Calculated properties

PbI2 (Fm-3m, no. 225) by r2SCAN meta-GGA → rutile-phase energy relative to the reference structure -80 meV per atom